Computed values

Task: estimate the r2SCAN+rVV10 result for Pt (100) grown on Ca (100).
Answer: ideal work of separation 3.79 J/m^2, shortest film–substrate distance 2.87 Å and contact potential difference (CPD) 2.95 eV

Task: estimate the r2SCAN+rVV10 result for Cs2ZrCl6 (100) grown on Cu2WS4 (001).
Answer: ideal work of separation 0.169 J/m^2, shortest film–substrate distance 3.59 Å and interface dipole -0.164 eV

Task: estimate the r2SCAN+rVV10 result for P21/c Pt5Se4(001) on F-43m AlAs(110) (remark: this method failed a lab check: work of separation).
Answer: ideal work of separation 0.930 J/m^2

Task: estimate the r2SCAN+rVV10 with HSE06 band edges result for Pnma BaI2(100) on Pmc21 AlGaN2(100) [wurtzite (11-20)].
Answer: hole barrier from BaI2 into AlGaN2 -0.150 eV and electron barrier from AlGaN2 into BaI2 -0.641 eV

Q: What does DFT-r2SCAN give for Sr2Cr3As2O2 (I4/mmm, #139)?
A: The theoretical electronic band gap is 0.00 eV.

Q: What does r2SCAN+rVV10 with HSE06 band edges give for Fd-3m LaRu2(110) on Pnma YAlO3(001) (remark: this method failed a lab check: a barrier's change between two metals on one substrate)?
A: The n-type SBH is 3.50 eV and the p-type SBH is 3.85 eV.

Task: estimate the r2SCAN+rVV10 result for Fm-3m Rh(100) on P-6m2 WN(10-12).
Answer: ideal work of separation 5.13 J/m^2, shortest film–substrate distance 2.35 Å and contact potential difference (CPD) 0.529 eV

Task: estimate the r2SCAN+rVV10 result for C2/m Nb2Se(001) on Fm-3m ZrC(100).
Answer: ideal work of separation 1.99 J/m^2, shortest film–substrate distance 2.14 Å and contact potential difference (CPD) -0.499 eV

Task: estimate the r2SCAN+rVV10 result for Sn (110) grown on HfIr3 (100), lattice match 3.
Answer: ideal work of separation 3.75 J/m^2, shortest film–substrate distance 2.64 Å and contact potential difference (CPD) -0.641 eV

Q: What does r2SCAN+rVV10 with HSE06 band edges give for I4/mmm VNi3(112) on F-43m BP(110) (remark: this method failed a lab check: a barrier's change between two metals on one substrate)?
A: The n-type SBH is 1.19 eV and the p-type SBH is 0.758 eV.

Task: estimate the r2SCAN+rVV10 with HSE06 band edges result for Mg2Ge (111)/CuAlS2 (110).
Answer: hole barrier from Mg2Ge into CuAlS2 1.90 eV and electron barrier from CuAlS2 into Mg2Ge -0.814 eV

Q: What does r2SCAN+rVV10 with HSE06 band edges give for R3m BaTiO3(11-20) on Pnnm PtO2(010), fit 3?
A: The hole barrier from BaTiO3 into PtO2 is -0.938 eV and the electron barrier from PtO2 into BaTiO3 is 0.615 eV.

Q: What does r2SCAN+rVV10 with HSE06 band edges give for NbO2 (101)/Si (111)?
A: The hole barrier from NbO2 into Si is -0.575 eV and the electron barrier from Si into NbO2 is -0.173 eV.

Q: What does r2SCAN+rVV10 give for TiSi (001) grown on Cd2GeAs4 (100)?
A: The shortest film–substrate distance is 2.40 Å and the interface dipole is -0.589 eV.

Q: What does r2SCAN+rVV10 give for cubic C (100) grown on BaTe (100)?
A: The ideal work of separation is 0.621 J/m^2, the shortest film–substrate distance is 3.21 Å and the interface dipole is 1.01 eV.

Q: What does r2SCAN+rVV10 give for Fm-3m Co(100) on Fm-3m Pd(100)?
A: The ideal work of separation is 4.32 J/m^2, the shortest film–substrate distance is 2.45 Å and the contact potential difference (CPD) is -0.691 eV.